According to r²SCAN+D3(BJ)-ATM, the (010) surface of MgPd6Ag5 (space group Cmmm) (18.0 Å film) has a density of electronic states g(E) within roughly 0.2 eV on either side of the Fermi level of 0.432 states/eV per atom.
At the SOGGA level, the FeNi5(110) surface (space group P4/mmm, #123) (slab thickness = 5.2 Å) shows a density of electronic states g(E) within roughly 0.2 eV on either side of the Fermi level of 1.520 states/eV per atom, a DOS spin polarization near E_F of -67.34 % and a maximum spin magnetic moment on a single atom of 3.048 Bohr magnetons.
According to PBEsol, the TaW(110) surface (space group Fd-3m, #227) (slab thickness = 4.5 Å) has a density of electronic states g(E) within roughly 0.2 eV on either side of the Fermi level of 0.999 states/eV per atom.
According to HSE06, the CoPd4Al5(110) surface (space group P4/mmm, #123) (slab thickness = 4.2 Å) has a density of electronic states g(E) within roughly 0.2 eV on either side of the Fermi level of 0.254 states/eV per atom, a DOS spin polarization near E_F of 3.28 % and a maximum spin magnetic moment on a single atom of 1.788 Bohr magnetons.
According to r2SCAN, the CuGePSe(11-20) surface (space group R3m, #160) (slab thickness = 13.4 Å) has a density of electronic states g(E) within roughly 0.2 eV on either side of the Fermi level of 0.129 states/eV per atom.
At the r2SCAN level, the CoPt4Cu5(100) surface (space group P-1, #2) (slab thickness = 8.5 Å) shows a density of electronic states g(E) within roughly 0.2 eV on either side of the Fermi level of 0.548 states/eV per atom, a DOS spin polarization near E_F of -20.44 % and a maximum spin magnetic moment on a single atom of 2.273 Bohr magnetons.
According to PBEsol, the ScZrTi2P2(100) surface (space group I4mm, #107) (slab thickness = 7.3 Å) has a density of electronic states g(E) within roughly 0.2 eV on either side of the Fermi level of 1.038 states/eV per atom.
According to mBEEF, NiCu3 (space group P4/mmm, #123) has a density of electronic states g(E) within roughly 0.2 eV on either side of the Fermi level of 0.518 states/eV per atom and an average Fermi velocity of 5.521 10⁵ m/s.
According to HSE06, the (101) surface of AuAg2S2 (space group I4/mmm) (10.8 Å film) has a density of electronic states g(E) within roughly 0.2 eV on either side of the Fermi level of 0.232 states/eV per atom.
At the TASK level, the (11-20) surface of SrPdSb (space group P-6m2) (11.3 Å film) shows a density of electronic states g(E) within roughly 0.2 eV on either side of the Fermi level of 0.518 states/eV per atom.
At the PBEsol+SOC level, a (010) slab of PtNi2 (t ≈ 11 Å, outermost Ni atoms replaced with Fe) shows a density of electronic states g(E) within roughly 0.2 eV on either side of the Fermi level of 1.334 states/eV per atom, a maximum spin magnetic moment on a single atom of 3.070 Bohr magnetons and a max. abs. orbital moment on a single atom of 0.115 Bohr magnetons.
According to r2SCAN, the (110) surface of Ge2SnTe4 (space group C2/m) (7.7 Å film) has a density of electronic states g(E) within roughly 0.2 eV on either side of the Fermi level of 0.276 states/eV per atom.
According to HSE06, the Rh3Ga(111) surface (space group Pm-3m, #221) (slab thickness = 6.6 Å) has a density of electronic states g(E) within roughly 0.2 eV on either side of the Fermi level of 0.566 states/eV per atom.
According to PBEsol, VMoRu (space group P4/nmm, #129) has a density of electronic states g(E) within roughly 0.2 eV on either side of the Fermi level of 0.732 states/eV per atom.
According to LDA, the Hf5CoZn4(110) surface (space group P4/mmm, #123) (slab thickness = 4.6 Å) has a density of electronic states g(E) within roughly 0.2 eV on either side of the Fermi level of 1.067 states/eV per atom.
At the PBEsol level, the Ag2In3(100) surface (space group P4/mbm, #127) (slab thickness = 7.5 Å) (remark: doubtful) shows a density of electronic states g(E) within roughly 0.2 eV on either side of the Fermi level of 0.413 states/eV per atom.
At the r²SCAN+rVV10 level, the BaPd2InAl(100) surface (space group P4/nmm, #129) (slab thickness = 6.8 Å) shows a density of electronic states g(E) within roughly 0.2 eV on either side of the Fermi level of 0.523 states/eV per atom.
According to r2SCAN, the V4GaGeC2(11-20) surface (space group P-6m2, #187) (slab thickness = 4.4 Å) has a density of electronic states g(E) within roughly 0.2 eV on either side of the Fermi level of 0.362 states/eV per atom.
According to r2SCAN, ZrInAl2 (space group I-4m2, #119) has a density of electronic states g(E) within roughly 0.2 eV on either side of the Fermi level of 0.304 states/eV per atom and an average Fermi velocity of 6.839 10⁵ m/s.
At the OFR2 level, the V11Ir(001) surface (space group Immm, #71) (slab thickness = 12.5 Å) shows a density of electronic states g(E) within roughly 0.2 eV on either side of the Fermi level of 1.231 states/eV per atom.
At the r²SCAN-L level, a two-dimensional structure of Ta5S8 (space group C2/m, #12) (1-layer slab) shows a density of electronic states g(E) within roughly 0.2 eV on either side of the Fermi level of 0.286 states/eV per atom.
According to HSE06, the BaRhPtIn2(100) surface (space group P4/nmm, #129) (slab thickness = 9.3 Å) has a density of electronic states g(E) within roughly 0.2 eV on either side of the Fermi level of 0.327 states/eV per atom.
According to r²SCAN+D3(BJ), the (100) surface of In4SbSe3 (space group I4/mmm) (14.7 Å film) has a density of electronic states g(E) within roughly 0.2 eV on either side of the Fermi level of 0.340 states/eV per atom.
At the r2SCAN level, the BaSr2Ca4(11-20) surface (space group P3m1, #156) (slab thickness = 8.0 Å) (remark: doubtful) shows a density of electronic states g(E) within roughly 0.2 eV on either side of the Fermi level of 1.354 states/eV per atom.